Calculated properties

Q: What does PBEsol give for monoclinic Ti<sub>2</sub>W<sub>2</sub>CoPt<sub>3</sub>Si<sub>8</sub> [C2/m, monoclinic]?
A: The shortest Pt–X distance (X in the first shell) is 2.446 Å and the d<sub>max</sub> from Pt to its first coordination shell is 2.533 Å.

Task: estimate the PBEsol result for monoclinic CoPt<sub>7</sub>Ge<sub>4</sub> [Pm, monoclinic].
Answer: shortest Pt–X distance (X in the first shell) 2.444 Å and d<sub>max</sub> from Pt to its first coordination shell 3.217 Å

Q: What does r2SCAN+D3(BJ) give for SnPt2Se6 [C2/m]?
A: The shortest Pt–X distance (X in the first shell) is 2.501 Å and the d<sub>max</sub> from Pt to its first coordination shell is 2.519 Å.

Task: estimate the r2SCAN+D3(BJ) result for monoclinic NbPtS<sub>2</sub>Se<sub>2</sub> [Pm, monoclinic].
Answer: shortest Pt–X distance (X in the first shell) 2.411 Å and d<sub>max</sub> from Pt to its first coordination shell 2.559 Å